Computed values

hydroxylated α-Al2O3(0001), with 15.3 bridging OH per nm², band of the O-H stretch of weakly hydrogen-bonded OH bonded to two Al (3 modes per cell) at the reacting site before the step O-H* + O-HfCl3* → (O)2HfCl2* + HCl (earlier: HfCl4 binds at O-H and loses Cl as HCl), 1.4 nm² cell by r2SCAN+rVV10 (remark: such values missed their lab check in r2SCAN+rVV10; rough for a hydrogen-bonded group) → fundamental frequency in the Morse oscillator model 3517 cm^-1
hydroxylated (1̄11) face of monoclinic-phase HfO₂ with singly coordinated OH at 2.3 nm⁻² and bridging OH at 2.3 nm⁻², band of the O-H stretch of hydrogen-bonded OH bonded to two Hf (the lower in wavenumber of 2 such; one mode per cell) at the reacting site after the step O-H* + Hf(OMe)4 → O-Hf(OMe)3* + MeOH, 1.3 nm² cell by r2SCAN+rVV10 (remark: such values missed their lab check in r2SCAN+rVV10; the product may have lower forms; rough for a hydrogen-bonded group) → fundamental frequency in the Morse oscillator model 2985 cm^-1
SiO₂(101) (α-cristobalite, 4.9 single silanols/nm²), band of the O-H stretch of hydrogen-bonded OH bonded to Hf and Si (one mode per cell) at the reacting site before the step O-HfCl3* + H2S → O-HfCl2(SH)* + HCl (earlier: HfCl4 binds at O-H and loses Cl as HCl), 1.6 nm² cell by r2SCAN+rVV10 (remark: such values missed their lab check in r2SCAN+rVV10; rough for a hydrogen-bonded group) → fundamental frequency in the Morse oscillator model 3326 cm^-1
GaN(0001) covered by 3/4 ML NH₂ + 1/4 ML NH₃ at Ga atop sites, band of the less bonded N-H stretch of hydrogen-bonded NH2 bonded to Ga (3 modes per cell), 1.0 nm² cell by r2SCAN+rVV10 (remark: the slab has an unscreened polarization field; rough for a hydrogen-bonded group) → fundamental frequency in the Morse oscillator model 3320 cm^-1